{"formula": "tetragonal AlCa2Cu3Ge4", "sg": "#115", "case": "germanium-site gallium (GaGe) (site 2 of 3), 5% Ga doping", "xc": "r²SCAN", "density of states within about 0.4 eV of the Fermi level [states/eV per atom]": 0.255}
{"formula": "tetragonal AgCo2Cu", "sg": "#139", "case": "(100) facet, film thickness 8.9 Å", "xc": "LDA", "net magnetic moment [μB per atom]": 0.90}
{"formula": "Au2Ag8In", "sg": "C2/m", "case": "(001) surface, 18.7 Å film", "xc": "r²SCAN", "computed band gap [eV]": 0.00}
{"formula": "tetragonal As2GaIn", "sg": "#115", "case": "(100) facet, film thickness 6.2 Å", "xc": "HSE", "computed band gap [eV]": 0.79, "measured": "Ga0.5In0.5As (alloy): band gap 0.8 eV (polycrystal, 100 K, direct, n = 5e16 to 2.5e18 cm-3, photoconductivity)"}
{"formula": "SnGe4SiN8", "sg": "F-43m", "xc": "GGA-PBEsol", "elastic constant C44 [GPa]": 196.8, "Poisson's ratio (Hill average)": 0.245, "Vickers hardness (empirical estimate) [GPa]": 21.53}
{"formula": "orthorhombic Fe12GaGe3", "sg": "#44", "xc": "PET-OMat-S (machine-learned potential)", "shear modulus (Hill average) [GPa]": 66.25, "Young's modulus (Hill average) [GPa]": 168.5, "highest zone-centre vibration of the computed cell [cm⁻¹]": 284.6, "energy of mixing from Fe3Ge and Fe3Ga in the P63/mmc structure [meV/atom]": -1.792, "Poisson's ratio (Hill average)": 0.272, "longitudinal speed of sound in a polycrystal [km/s]": 5.053}
{"formula": "monoclinic AuO", "sg": "#15", "case": "neutral vacant gold site (VAu) (next to 2 O), 32-atom supercell", "xc": "HSE", "density of states within about 0.4 eV of the Fermi level [states/eV per atom]": 0.132}
{"formula": "hexagonal CoSe2Ti3Zr3", "sg": "#189", "xc": "LDA", "formation energy [eV per atom]": -0.84}